Simulation summary

transition-state theory on optB88-vdW//r2SCAN+rVV10 (no better than guessing on published processes) run on bare TiN(100) compared with a-Si3N4 terminated by 4.3 NH2 and 4.3 NH groups per nm², initial uptake of tricarbonyl(1,3-cyclohexadiene)ruthenium after the inhibitor acetylacetone (enol) (100 Pa; a full layer wherever it stays), under 10 Pa of precursor (remark: r2SCAN+rVV10 missed its lab check on sticking probabilities; first steps on ideal surfaces, not a film's selectivity; one patch of a glass that a learned potential made; the slab has a lower form; this approach missed its lab check on selectivity; uptake on TiN(100) may be too low) finished: log10 of the uptake rate on TiN(100) over that on Si3N4 (150 °C) = -27.7, log10 of the uptake rate on TiN(100) over that on Si3N4 (250 °C) = -22.9, log10 of the uptake rate on TiN(100) over that on Si3N4 (350 °C) = -19.7